| Crystal | Symmetry | Case | Method | Remark | Result |
|---|---|---|---|---|---|
| underdense amorphous InGaZnO$_4$ of density 4.75 g/cm³ | - | O atom (neighbours Zn at 2.08 Å (which has 4 O), In at 2.18 Å (6 O), In at 2.19 Å (5 O), In at 2.27 Å (5 O)), quenched structure 3, no defects | r2SCAN ΔSCF | not checked against measurements; a learned potential made the glass | oxygen 1s core-level binding energy minus its mean value in the film without defects 0.03 eV |
| clean Ru(0001) | - | reaction [C2H3O2]* + Hf(NEtMe)4 → NEtMe* + [C2H3O2]Hf(NEtMe)3* (Hf(NEtMe)4 = tetrakis(ethylmethylamido)hafnium) at a full inhibitor layer of acetic acid (bound by AcOH → C2H3O2* + ½ H2; 7.6 per nm²), surface cell area 1.57 nm², p = 10 Pa | transition-state theory on rev-vdW-DF2//r2SCAN+rVV10 | not checked against measurements; a surface atom is drawn up, over an unknown barrier; from a constrained structure, not a true saddle; the final products' energy is unknown; with estimated vibrations | log10(net TOF / s⁻¹) at 150 °C, without competing reactions -79.8; log10(net TOF / s⁻¹) at 250 °C, without competing reactions -65.9; log10(net TOF / s⁻¹) at 350 °C, without competing reactions -56.4 |
| Ni vacancy on Ni/Si-terminated δ-Ni2Si(001) | - | ideal surface with the energetically preferred termination | DFT-r2SCAN | not checked against measurements; a lower form of the defect may exist; this ideal face wouldn't be stable in equilibrium | ΔE$_f$^eff vs. stoichiometric bulk at 300 °C 0.45 eV |
| a free-standing (111) film of 5 cation layers cut from cubic (Fm-3m) HfO2 | - | with 2 H2O taken up on each face per 44 Å² cell | PBEsol on r2SCAN+rVV10 geometries | the same calculation in r2SCAN+rVV10 missed its lab check; the film left that phase as it relaxed, and what it became depends on the search; the bare film was held to its symmetry | reaction energy per H$_2$O taken up by the bare film (negative if exothermic) -1.473 eV |
| Si$_{32}$P$_4$O$_{74}$ supercell representing PSG with Si/P = 8 | - | reaction P=O + H2O → P(OH)-OH of one molecule with one P=O bond, at one 1.45 Å bond picked for a low transition state and for a low product, with the attacked P bonded to 4 O, and the double bond's O to 1 P | r2SCAN+rVV10 | this method missed its lab check on reaction energies; the glass is a bond-switching model | Δ$_r$G at 25 °C and gas partial pressures of 1 bar each 0.44 eV; Δ$_r$G at 400 °C and gas partial pressures of 1 bar each 1.09 eV; Δ$_r$G at 900 °C and gas partial pressures of 1 bar each 1.91 eV |
| gaseous InCl(OEt) | - | name: chloro(ethoxo)indium | ωB97M-V//ωB97X-D3(BJ) | - | anion relaxation energy (E$_{relaxed}$ − E$_{neutral}$ geometry) -0.66 eV |
| prereactive complex in the gas-phase abstraction reaction of MoI$_4$ with SiH$_3$ forming MoI$_3$ and SiH$_3$I | - | S = 3/2 | PW6B95-D3(BJ)//ωB97X-D3(BJ) | not checked against measurements | H$_{rel}$ (298 K, separated reactants as zero) -89.8 kJ/mol |
| the reaction AlClI* → AlI* + Cl* on Al-terminated Al3Ti(110) | - | - | RPBE//rev-vdW-DF2 | this method puts whole depositions too far uphill | reaction energy relative to isolated adsorbed species, without coadsorbate interactions 0.29 eV |
| clean TiN(100) | - | aniline adsorbed, A = 1.16 nm² per cell | RPBE//r2SCAN+rVV10 | not checked against measurements | energy change on adsorption of the intact molecule (negative if bound) 0.18 eV |
| EI fragmentation of gaseous Ba(OH) to Ba⁺ (Ba(OH) + e⁻ → Ba⁺ + OH + 2e⁻) | - | - | B2GP-PLYP-D3(BJ)//ωB97X-D3(BJ) | not checked against measurements | thermochemical threshold E$_{th}$(0 K) 9.60 eV |
| fluorite-type CoSi2 | Fm-3m | W on Co's site next to a vacancy of Co, in the lowest form on its migration path | RPBE | not checked against measurements | trace of the relaxation volume tensor 5.8 Å^3 |
| clean Pt(111) | - | etch step HF(g) → F (on 1 Pt) + H (on 1 Pt) (HF breaking its H-F bond), surface area of 1.07 nm² per cell | r2SCAN+rVV10 | its electronic state is in doubt | Bader charge on the reacting F atom in the transition state -0.59 e; Bader charge on the reacting H atom in the transition state 0.30 e |
| surface dissociation step SiClCH2CHCH2* + * → SiCH2CHCH2* + Cl* on Ni/Si-terminated NiSi(111) | - | - | rev-vdW-DF2 | not checked against measurements; the surface itself rearranges; a pose that displaces a surface atom is lower | reaction energy relative to isolated adsorbed species, without coadsorbate interactions -0.22 eV |
| GaAs | F-43m | interstitial Zn at the Ga core of the 30° Shockley partial, Burgers vector 1/6⟨112⟩, line along ⟨110⟩, glide plane (111), core structure: glide set, with its core atoms paired along the line, one defect per 16.0 Å of line | DFT-r2SCAN | - | nearest-neighbor distance of Zn at the dislocation core, charge state +2 2.36 Å; Löwdin charge on Zn at the dislocation core in charge state +2 1.20 e; distance from the dislocation core center to the most stable site, q = +2 0.7 Å; ΔV/V (Voronoi) of its most favorable site in the clean core (q = +2) 1.5 % |
| OH-for-Se substitution in a free-standing octahedral (1T) ZrSe$_2$ monolayer | - | - | r2SCAN+rVV10 | such values missed their lab check | transition level (+/-) above E$_v$ 0.69 eV; transition level (+/-) below E$_c$ 0.16 eV; vacuum-aligned ε(+1/-1) -5.30 eV |
| gas-phase reaction AlF3(PH3) → AlF3 + PH3 | - | - | ωB97M(2)//PBE0-D3(BJ) | this method missed its lab check | BDE at 298 K 80.3 kJ/mol |